Calculated properties

- anatase TiO2: PBE calculated smallest direct gap 2.356 eV; vs observed: smallest direct gap 3.5 eV (anatase)
- FePtCo in P3m1: EAM (force field) shear modulus (Hill average) 48.37 GPa, Young's modulus (Hill average) 133.0 GPa, elastic constant C11 282.4 GPa, elastic constant C12 152.1 GPa, elastic constant C13 114.2 GPa, elastic constant C33 269.2 GPa